| formula | symmetry | case | method | remark | result |
|---|---|---|---|---|---|
| SnH2F2 | C2/c, no. 15 | - | RPA@r2SCAN | - | formation enthalpy -1.17 eV atom⁻¹ |
| antiperovskite La3InO | Pm-3m, no. 221 | - | BEEF-vdW | - | electronic DOS in a window of about ±0.2 eV centered on the Fermi energy 0.723 states/eV per atom |
| K2SnCl4I2 | I4/mmm, no. 139 | - | r2SCAN | - | hole conductivity effective mass (directional harmonic mean) 1.189 m_e; median of the energy distribution of optical transitions 8.147 eV |
| Hf2NbSe3Te3 | P3m1 | -2% biaxial strain in the (0001) plane | LDA | - | electronic DOS in a window of about ±0.2 eV centered on the Fermi energy 0.456 states/eV per atom |
| ErAgIn | P-62m, no. 189 | - | PBEsol | - | magnetic moment 0.86 Bohr magnetons per atom |
| Hf3TiC2O2 | P-3m1, no. 164 | - | r2SCAN | - | electronic DOS in a window of about ±0.4 eV centered on the Fermi energy 0.257 states/eV per atom |
| K3Tl3H4F2 | C2, no. 5 | lattice parameters set to Cs3K3H4F2 values | LDA | doubtful | hole conductivity effective mass (directional harmonic mean) 0.578 m_e |
| Ga3Al3N4P2 | P3m1, no. 156 | -4.5% axial strain in the [11-20] direction | BEEF-vdW | - | theoretical VBM–CBM gap 0.00 eV |
| PbSi6CGe6 | Cm, no. 8 | +1% equibiaxial strain in (001) | r2SCAN | - | average volume per atom 20.7 Å³ per atom |
| C24H16F4I2N2 | P-1 | -1.2% uniaxial strain along [010] | MS-PBEl | doubtful: the cells may differ in a second way, such as a distortion that only some of them made, so their differences needn't come from the stated change | hole conductivity effective mass (directional harmonic mean) 5.466 m_e |
| Pu2SOF2 | P-4m2 | P-4m2 order with 100% unlike pairs | HSE06 | - | maximum local spin moment 4.504 μ_B |
| Mg2Ni2Al | Immm | - | r2SCAN | - | longest Al bond length in the first coordination shell 2.347 Å |
| Ba3Sc2O7 | I4/mmm, no. 139 | - | PBEsol | - | reflectance at 589 nm 1.964 %; real refractive index (589 nm) 1.234; absorption index k at 589 nm 0.210; real refractive index (193 nm) 2.334; absorption index k at 193 nm 1.147 |
| UMn2 | Cmcm, no. 63 | - | OFR2 | doubtful: it includes the strain energy of another functional's geometry | formation enthalpy 0.00 eV atom⁻¹ |
| ThTeF2 | Pmmn | - | HSE06 | - | theoretical VBM–CBM gap 2.13 eV |
| Ti2Au2C | R-3m, no. 166 | - | HSE06 | - | elastic stiffness c33 264.7 GPa; elastic stiffness c44 60.78 GPa; Hill-averaged Poisson ratio 0.305; aggregate compressional wave velocity VP 4.682 km/s; polycrystalline shear wave velocity 2.482 km/s; θD^el 337.9 K |